| compound | symmetry | functional | average volume per atom [Å^3/atom] |
|---|---|---|---|
| Fe2PtPd | Pmmm, No. 47 | GGA-PBEsol | 13.4 |